{"compound": "ordered GaSc0.5Al1.5N2P", "space_group": "Cm", "method": "PBEsol", "remark": "doubtful: it includes the strain energy of another functional's geometry", "ΔEf [eV/atom]": -0.9}
{"compound": "Ti2Pd3NiGe3", "space_group": "Amm2", "system": "under biaxial strain of -2.25% in the (001) plane", "method": "PET-MAD-S 1.6 (machine-learned potential)", "ΔE vs. the undeformed cell [meV atom⁻¹]": 10.90, "mean in-plane stress (negative in compression) [GPa]": -5.061}
{"compound": "silicon disulfide (SiS2)", "space_group": "I4/mcm", "method": "M05", "calculated smallest direct gap [eV]": 4.648, "median optical transition energy [eV]": 9.277}
{"compound": "θ-Al2Cu", "space_group": "I4/mcm", "system": "under biaxial strain of +2.4% in the (100) plane", "method": "r²SCAN", "calculated band gap [eV]": 0.0, "experiment": "unstrained Al2Cu (Al2Cu type, I4/mcm): band gap = 0 eV (a metal, no gap)"}
{"compound": "TiIr2B4", "space_group": "Immm", "method": "SCAN+rVV10", "remark": "doubtful: it includes the strain energy of another functional's geometry", "ΔEf [eV/atom]": -0.5}
{"compound": "Pd2BiTe", "space_group": "P-6m2", "system": "under uniaxial strain of -2.4% in the [1-100] direction", "method": "MACE-MPA-0 (machine-learned potential)", "cell volume per atom [Å^3/atom]": 23}
{"compound": "Ti3Rh2NiGa2Al", "space_group": "Amm2", "method": "SevenNet-0 (machine-learned potential)", "GH [GPa]": 29.34, "Young's modulus (Voigt–Reuss–Hill average) [GPa]": 82.27, "Poisson's ratio (Voigt–Reuss–Hill average)": 0.402, "longitudinal acoustic velocity (polycrystalline average) [km/s]": 4.995, "transverse acoustic velocity vT in polycrystalline form [km/s]": 2.019, "Debye temperature from elastic wave velocities [K]": 277.7}
{"compound": "C12H12Br4CuN2", "space_group": "P-1", "system": "at a pressure of 4 GPa", "method": "HSE06+D3(BJ)", "calculated band gap [eV]": 0.0}